Calculated properties

We ran DFT-r2SCAN on Al₃Cu₂Pd (P4/mmm) (-1.6% equibiaxial strain in (001)) and found that its unit-cell edge length a is 3.001 Å, its lattice constant c is 8.883 Å, its D_calc is 6.527 g cm⁻³, its avg. NN distance rNN is 2.576 Å, its shortest Al–X distance (X in the first shell) is 2.552 Å and its longest Al bond length in the first coordination shell is 3.085 Å. When Co₂Ni₃ (C2/c) is calculated with DFT-PBEsol, the net magnetic moment μ is 1.05 μB/atom. We ran DFT (LDA) on RuSc₂Mg (P4/mmm) and found that its electronic DOS in a window of about ±0.2 eV centered on the Fermi energy is 0.561 states/eV per atom, its average electron speed at the Fermi level is 3.305 10⁵ m/s, its Hill-averaged shear modulus GH is 39.54 GPa, its VRH-averaged elastic modulus E is 101.5 GPa, its elastic stiffness c11 is 193.9 GPa and its elastic stiffness c12 is 44.85 GPa. We ran DFT-r2SCAN on Ga₄ScY₃O₁₂ (Pm) and found that its speed of sound (shear waves, polycrystal) is 3.907 km s⁻¹ and its Debye temperature from elastic constants is 588.9 K. When ZnCo₃Mn₅V₃ (P3m1) (using the Nb₃Mn₅Co₃Zn cell parameters) is calculated with DFT-r2SCAN (remark: doubtful), the calculated Eg is 0.00 eV. We ran GAM on Ba2PtNiSb2 (P-6m2) and found that its electronic DOS in a window of about ±0.2 eV centered on the Fermi energy is 0.931 states/eV per atom, its spin polarization near the Fermi level is -25.91 % and its largest atomic spin magnetic moment is 0.304 μ_B. We ran AM05 on ZnTiF6 (Fm-3m) and found that its bulk modulus B0 is 91 GPa. We ran rVV10 on TaPtS4 (P2/m) and found that its bulk modulus B0 is 42 GPa.